Simulation summary

We ran DFT-r2SCAN on triclinic AlPSSe₃ (P1) and found that its electron effective mass m* is 0.71 m0.
We ran PET-MAD-S 1.6 (machine-learned potential) on L12 NbCo₃ (uniaxially strained by +1.6% along [001]) and found that its strain energy is 2.552 meV/atom and its uniaxial normal stress (compression negative) is 4.409 GPa.
When cubic ErNiAs (F-43m) is calculated with PBEsol+U+SOC, the largest local spin magnetic moment μ_spin is 2.848 μ_B and the largest absolute orbital contribution to an atom's magnetic moment is 3.412 μ_B.
We ran DFT-r2SCAN on tetragonal ordered Ti₃Sc₀.₅In₀.₅N (P4/mmm) and found that its power reflection coefficient at 589 nm is 48.01 %, its refractive index at a wavelength of 589 nm is 3.395, its refractive index at a wavelength of 193 nm is 1.414 and its k (193 nm) is 2.360.
When orthorhombic YBO₂Se (Cmc2₁) is calculated with DFT-r2SCAN, the mean atomic volume is 19.4 Å3/atom.
When monoclinic Cr₇S₈ (C2/m) (keeping the Cr₇Se₈ lattice) is calculated with DFT-HSE06, the net magnetization is 1.73 μB per atom.
When tetragonal WRu₂Ni (P4/mmm) is calculated with DFT-PBEsol, the C13 is 261.7 GPa, the C33 is 453.5 GPa, the C44 is 215.0 GPa, the ν (Hill average) is 0.278, the polycrystalline longitudinal sound velocity is 6.200 km/s and the transverse sound velocity vt of the polycrystalline aggregate is 3.437 km/s.
We ran DFT-PBEsol on Pb4S3Te (C2/c) and found that its calculated minimum direct energy gap is 0.299 eV.
When rhombohedral Rb₂CaSe₂O₈ (R-3m) (-0.75% biaxial strain parallel to (0001)) is calculated with TASK, the electron effective mass m* is 0.69 m0.
We ran DFT-PBEsol on trigonal Cr₄VSe₈ (P-3m1) and found that its net magnetization is 0.91 μB per atom.
We ran DFT-PBEsol on tetragonal TiCo₈ (I4/mmm) (uniaxially strained by -1.6% along [001]) and found that its a is 7.483 Å, its lattice parameter c is 3.440 Å, its ρ is 8.955 g/cc, its mean nearest-neighbour distance is 2.398 Å, its min. Ti–1NN distance is 2.514 Å and its longest Ti bond length in the first coordination shell is 2.540 Å.
When trigonal TaW₂Se₄Te₂ (P3m1) is calculated with PET-MAD-S 1.6 (machine-learned potential) (remark: doubtful: it includes the strain energy of another functional's geometry), the ΔEf is -0.50 eV per atom.